Calculated properties

| compound | system | functional | remark | result |
|---|---|---|---|---|
| adsorbed NF3 on a bare monoclinic ZrO2 (-111) surface | coverage 0.75 per nm², reacted: split into NO (with O from the surface, unbound) and 3 × F (on Zr), 3 F-N bonds opened | HSE06-D3//r2SCAN+rVV10 | not checked against measurements; other products may be lower | reactive adsorption energy from the gas (negative if exothermic) -5.62 eV |
| Er-doped brookite TiO2 (2 Er on Ti sites and 1 oxygen vacancy per 16 f.u.) | minimum-energy configuration among those examined, at zero applied stress | HSE06 on r2SCAN+rVV10 geometries | the same calculation in r2SCAN+rVV10 missed its lab check; the rutile cell can't hold a distortion that may lower it; these methods wrongly put other TiO2 phases below rutile; the brookite cell's phonons weren't tested | energy relative to the rutile phase -51.2 meV per formula unit |